Calculated properties

HSE06+D3 predicts that C10H10Br6IN2P in C2/m (under 3 GPa) has a mean atomic volume of 13.9 Å3/atom.
GGA-PBEsol predicts that SrMg3PbN4 in Cm (+3% strain applied along the [001] axis) has a mean atomic volume of 14.9 Å3/atom.
HSE06+D3(BJ) predicts that C4H12Br6O4Ta2 in P-1 (at 1.5 GPa) (remark: without LO-TO splitting) has a maximum zone-center phonon frequency (no LO-TO splitting) of 3207 1/cm.
r2SCAN meta-GGA predicts that PdCu8 in I4/mmm (+1.2% strain applied along the [001] axis) (remark: doubtful: the k-mesh, or the interpolation on it, may be too coarse) has a N(E) within ~0.2 eV of EF of 0.276 states/eV per atom.
rev-vdW-DF2 predicts that AlPSe in P21/m (remark: without LO-TO splitting) has a maximum zone-center phonon frequency (no LO-TO splitting) of 490 1/cm.
r2SCAN+rVV10 gives chlorine (Cl) in Pbca (under 2 GPa) a hole eff. mass (directional harmonic avg.) of 1.969 m₀.
r2SCAN+rVV10 gives IrNiCuAl in P4mm (remark: doubtful: it includes the strain energy of another functional's geometry) a heat of formation of -0.20 eV atom⁻¹.
HSE12s gives ScRh2Ga4 in R-3m a mean atomic volume of 15.8 Å3/atom.